Simulation summary

r2SCAN predicts that polar orthorhombic (Pca21) ZrO2 with Ca on 3.12% of the cation sites and compensating vacancies on 1.56% of the O sites ((111) film at -2% biaxial strain, one quasi-random Zr31CaO63 cell, single domain, axis 1 the long one and 3 along the polarization as counted from fluorite) (remark: not checked against measurements) has an elastic constant C11 of 389 GPa, an elastic constant C22 of 386 GPa, an elastic constant C33 of 378 GPa, an elastic constant C23 of 131 GPa, an elastic constant C13 of 127 GPa and an elastic constant C12 of 161 GPa. HSE06 on r²SCAN geometries gives an O atom (bonded to 3 In and 1 Ga; 2.54 Å from the defect) at interstitial H (charge -1; as H on metal; nearest metals Ga at 1.6 Å, In at 2.1 Å, Ga at 2.9 Å, Ga at 3.3 Å and Ga at 3.7 Å) in amorphous In-Ga-Zn oxide (In:Ga:Zn = 2:1:1) (remark: such values missed their lab check; a learned potential made the glass; usually not the lowest form at this charge; includes a lasting rearrangement of the glass) a quadrupole coupling C_Q of ¹⁷O of 4.18 MHz.